DFT results

Q: What does r2SCAN give for Mo migration by the interstitial mechanism in In2O3 (space group Ia-3) (bixbyite, charge +6) (remark: r2SCAN's barrier changed by -0.56 eV from the smaller supercell to the larger, so it may not be converged in the cell's size; In r2SCAN another form that isn't compact lies up to 0.7 eV below the one that the barrier counts from; The lowest form's or the saddle's largest moves, in the smaller cell and then in HSE06, add up to over 0.8 Å, so HSE06's value is less sure)?
A: The ΔE_m for 3D migration is 2.40 eV.